a hydrogen-like model (on r2SCAN's band mass) predicts that C vacancy in Mg2C (Fm-3m) (remark: a hydrogen-like estimate) has a distance of the anion vacancy's deepest level from a band edge, by DD-RSH-CAM of 0.07 eV and a defect's donor level by DD-RSH-CAM, below the conduction-band bottom of 0.02 eV.